Simulation summary

PBE+U gives Li4RuCoO6 [C2, #5] a lattice constant a of 5.025 Å, a lattice constant b of 8.701 Å, a lattice constant c of 5.075 Å and a β of the conventional cell of 109.4 °.
PBE predicts that HfReS2Te2 [Imm2, #44] (under biaxial strain of +2% in the (001) plane) has a lattice constant a of 7.030 Å, a lattice constant b of 8.320 Å, a lattice constant c of 10.45 Å, a density of 7.433 g/cm³, a mean distance to the nearest neighbour of 2.550 Å and a shortest distance from Hf to its first shell of neighbours of 2.439 Å.
PBE+U predicts that Ba5Ni2CrO10 [I4/mmm, #139] has a lattice constant a of 5.537 Å and a lattice constant c of 19.01 Å.
PBE gives ordered Ta0.5Nb0.5C [P-6m2, #187] (pressurized to 10 GPa) a lattice constant a of 3.654 Å, a lattice constant c of 4.385 Å, a density of 9.757 g/cm³, a mean distance to the nearest neighbour of 2.110 Å, a shortest distance from C to its first shell of neighbours of 2.110 Å and a longest distance from C to its first shell of neighbours of 2.192 Å.
PBEsol gives MnFe2PdB2 [Cmm2] (+3% biaxial strain in the (100) plane) a lattice constant a of 4.193 Å, a lattice constant b of 7.569 Å, a lattice constant c of 7.407 Å, a density of 8.327 g/cm³, a mean distance to the nearest neighbour of 2.188 Å and a shortest distance from Fe to its first shell of neighbours of 2.126 Å.
PBEsol predicts that MnZnAsF [P3m1, #156] (pressurized to 6 GPa) has a lattice constant a of 4.149 Å, a lattice constant c of 4.668 Å, a density of 5.112 g/cm³, a mean distance to the nearest neighbour of 2.332 Å and a mean distance from the Mn site to its 5 nearest neighbours of 2.371 Å.
PBE predicts that Cs2LiSbBr6 [Amm2] has a lattice constant a of 11.97 Å, a lattice constant b of 7.930 Å, a lattice constant c of 7.996 Å, a density of 3.824 g/cm³, a mean distance to the nearest neighbour of 2.925 Å and a shortest distance from Li to its first shell of neighbours of 2.788 Å.
PBEsol gives SmCo2Al3 [P6/mmm, #191] (under biaxial strain of +1.5% in the (0001) plane) a lattice constant a of 5.463 Å, a lattice constant c of 3.721 Å, a density of 6.028 g/cm³, a mean distance to the nearest neighbour of 2.558 Å, a shortest distance from Co to its first shell of neighbours of 2.439 Å and a longest distance from Co to its first shell of neighbours of 2.439 Å.
PBEsol predicts that ZrS2 [Pca2_1, #29] (uniaxial strain ε = +1.5% along [100]) has a lattice constant a of 6.472 Å, a lattice constant b of 5.980 Å, a lattice constant c of 6.054 Å, a density of 4.404 g/cm³, a mean distance to the nearest neighbour of 2.524 Å and a shortest distance from Zr to its first shell of neighbours of 2.484 Å. When unstrained ZrS2 (P-3m1) is measured, the density is 3.82 g/cm³ (pycnometry).
PBE gives SrHfZn2 [P4/mmm, #123] a lattice constant a of 3.478 Å, a lattice constant c of 7.452 Å, a density of 7.311 g/cm³, a mean distance to the nearest neighbour of 2.984 Å, a shortest distance from Zn to its first shell of neighbours of 2.867 Å and a longest distance from Zn to its first shell of neighbours of 2.946 Å.
PBEsol predicts that a sheet of Ta2PdSe6 (-1.6% uniaxial strain in its plane, at right angles to a shortest lattice vector) has a lattice constant a of 3.354 Å, a lattice constant b of 18.45 Å, a mean distance to the nearest neighbour of 2.513 Å, a height between the outermost atoms of 3.948 Å, a shortest distance from Pd to its first shell of neighbours of 2.438 Å and a longest distance from Pd to its first shell of neighbours of 2.445 Å.
LDA predicts that Fe2Pt3 [R-3m, #166] has a lattice constant a of 2.714 Å, a lattice constant c of 31.60 Å, a density of 17.23 g/cm³, a mean distance to the nearest neighbour of 2.508 Å, a shortest distance from Pt to its first shell of neighbours of 2.580 Å and a longest distance from Pt to its first shell of neighbours of 2.826 Å.
r2SCAN gives NiCu5 [C2/m, #12] (under biaxial strain of +2% in the (001) plane) a lattice constant a of 4.442 Å, a lattice constant b of 7.705 Å, a lattice constant c of 4.307 Å, a density of 9.018 g/cm³, a mean distance to the nearest neighbour of 2.504 Å and a shortest distance from Ni to its first shell of neighbours of 2.500 Å.
r2SCAN gives ordered W0.25Mo0.75 [P2/m, #10] (uniaxial strain ε = +1.2% along [001]) a lattice constant a of 2.726 Å, a lattice constant b of 4.458 Å, a lattice constant c of 5.297 Å, a density of 12.36 g/cm³, a mean distance to the nearest neighbour of 2.726 Å and a shortest distance from W to its first shell of neighbours of 2.726 Å.
PBE gives K2TaNbO6 [P4/mmm, #123] (pressurized to 15 GPa) a lattice constant a of 3.934 Å, a lattice constant c of 7.868 Å, a density of 6.111 g/cm³, a mean distance to the nearest neighbour of 2.127 Å, a shortest distance from K to its first shell of neighbours of 2.774 Å and a longest distance from K to its first shell of neighbours of 2.789 Å.
PBEsol predicts that alpha-CuInSe2 has a lattice constant a of 5.767 Å, a lattice constant c of 11.61 Å, a density of 5.785 g/cm³, a mean distance to the nearest neighbour of 2.452 Å, a shortest distance from Se to its first shell of neighbours of 2.396 Å and a longest distance from Se to its first shell of neighbours of 2.619 Å. Experimentally, it has a = 5.782 Å (chalcopyrite) and a density of 5.77 g/cm³ (chalcopyrite).
PBE+D3(BJ) gives GaAl2B3N6 [Cm, #8] (uniaxial strain ε = -0.75% along [010]) a lattice constant a of 10.98 Å, a lattice constant b of 2.687 Å, a lattice constant c of 8.538 Å, a density of 3.761 g/cm³, a mean distance to the nearest neighbour of 1.607 Å and a shortest distance from B to its first shell of neighbours of 1.448 Å.
PBE predicts that Mn3NiCu2Al6 [P2/m, #10] (pressurized to 4.5 GPa) has a lattice constant a of 7.076 Å, a lattice constant b of 2.777 Å, a lattice constant c of 8.346 Å, a density of 5.644 g/cm³, a mean distance to the nearest neighbour of 2.529 Å and a shortest distance from Cu to its first shell of neighbours of 2.553 Å.
PBE predicts that GePbCSn [P-4m2, #115] has a lattice constant a of 4.024 Å, a lattice constant c of 11.96 Å, a density of 7.040 g/cm³, a mean distance to the nearest neighbour of 2.445 Å, a shortest distance from Sn to its first shell of neighbours of 2.302 Å and a longest distance from Sn to its first shell of neighbours of 2.623 Å.
PBEsol predicts that Sr2RuTaO6 [P4/mmm] (+2.25% uniaxial strain along [110]) has a lattice constant a of 3.997 Å, a lattice constant c of 7.879 Å, a density of 7.301 g/cm³, a mean distance to the nearest neighbour of 2.111 Å, a shortest distance from Sr to its first shell of neighbours of 2.658 Å and a longest distance from Sr to its first shell of neighbours of 2.963 Å.
LDA gives ordered Ge0.25Si0.75O2 [R3m, #160] a lattice constant a of 5.313 Å, a lattice constant c of 26.11 Å, a density of 2.223 g/cm³ and a mean distance to the nearest neighbour of 1.610 Å.
PBEsol gives Ga2AlP2As [P3m1, #156] a lattice constant a of 3.902 Å, a lattice constant c of 9.566 Å, a density of 3.993 g/cm³, a mean distance to the nearest neighbour of 2.373 Å, a shortest distance from As to its first shell of neighbours of 2.416 Å and a longest distance from As to its first shell of neighbours of 2.448 Å.
PBEsol predicts that tetragonal MgF2 (under biaxial strain of -2.4% in the (001) plane) has a lattice constant a of 4.528 Å, a lattice constant c of 3.114 Å, a density of 3.242 g/cm³, a mean distance to the nearest neighbour of 1.947 Å, a shortest distance from Mg to its first shell of neighbours of 1.947 Å and a longest distance from Mg to its first shell of neighbours of 2.000 Å. In the lab, unstrained MgF2 (sellaite, P42/mnm) shows a density of 3.15 g/cm³ (specific gravity). In the lab, unstrained MgF2 (tetragonal, P42/mnm) shows a = 4.63, c = 3.05 Å (298 K).
PBE gives HoEr2CoGe3 [C2/m, #12] a lattice constant a of 10.56 Å, a lattice constant b of 4.192 Å, a lattice constant c of 13.68 Å and a β of the conventional cell of 110.5 °.